DFT results

Calculations on Au4In3Sb3 (space group P3m1, no. 156) with r2SCAN yield a lattice constant a of 4.585 Å, a lattice constant c of 13.29 Å, a density of 10.27 g/cm³, a mean distance to the nearest neighbour of 2.828 Å, a shortest distance from Au to its first shell of neighbours of 2.781 Å and a longest distance from Au to its first shell of neighbours of 3.142 Å. With r2SCAN, we obtain for InAl5PSb5 (space group P3m1, no. 156) a lattice constant a of 4.331 Å, a lattice constant c of 21.29 Å, a density of 4.271 g/cm³ and a mean distance to the nearest neighbour of 2.613 Å.